[HSE06] MgHfF6 (R-3), on the lattice of MgTiF6: calculated bandgap energy = 10.05 eV
[HSE12] CdPt5As (cadmium platinum arsenide) (P4/mmm): calculated bandgap energy = 0.00 eV
[HSE06] BaLaCuS2Se (Cmcm): calculated bandgap energy = 2.17 eV
[DD-r2SCANH] alumina (Al2O3) (P6_3/mmc): calculated bandgap energy = 8.02 eV [observed: Al2O3 (phase not stated): band gap = 8.7 eV]
[r2SCAN50] BeCdSe2 (P-4m2): calculated bandgap energy = 4.97 eV
[HSE06] BaSn2O3 (barium tin oxide) (C2/c): calculated bandgap energy = 1.74 eV
[HISS+SOC] MgInAlTe4 (magnesium indium aluminum telluride) (I-4): calculated bandgap energy = 2.35 eV
[TPSSh] NiAs-type magnesium telluride, (0001) plane strained biaxially by +0.5%: calculated bandgap energy = 1.54 eV [observed: unstrained MgTe (phase not stated): band gap = 3.5 eV (approximate)]
[PBEsol] intermetallic MnIr3 (P4/mmm) (remark: not the ground state): calculated bandgap energy = 0.00 eV
[HSE06] intermetallic NbFeIr6 (P-6m2) (remark: not the ground state): calculated bandgap energy = 0.00 eV
[HSE06] B2 IrAl, (110) plane strained biaxially by +1.5%: calculated bandgap energy = 0.00 eV
[LDA] ScRhZnAu (Pmmm): calculated bandgap energy = 0.00 eV
[r2SCAN] MoSiC2 (Pmn2_1): calculated bandgap energy = 0.00 eV
[DD-r2SCANH+SOC] lithium zinc bromide (Li2ZnBr4) (P-42m): calculated bandgap energy = 6.51 eV
[GW (G0W0 from PBEsol)] SbN9 (R-3), at 6 GPa: calculated bandgap energy = 3.57 eV
[evGW@r2SCAN] NaH3N3C3O3Cl (R3m): calculated bandgap energy = 9.56 eV